Calculated properties

- amorphous HfO2 with 6.7 OH per nm², reaction AsH3 → AsH2* + H* (with the H going to the surface's O), 1.19 nm² cell: ωB97M-V//r2SCAN+rVV10 (remark: not checked against measurements; one patch of a glass that a learned potential made; other bonds change too) ΔE, separated reactants → adsorbed products 0.15 eV
- reaction Ru(chd)* + O* → Ru* + cyclo[CH(O)CH2CH2CHCHCH]* on Ru(10-11), chd: 1,3-cyclohexadiene: optB88-vdW//rev-vdW-DF2 (remark: this method puts whole depositions too far uphill) reaction energy at infinite separation of the adsorbed species 0.82 eV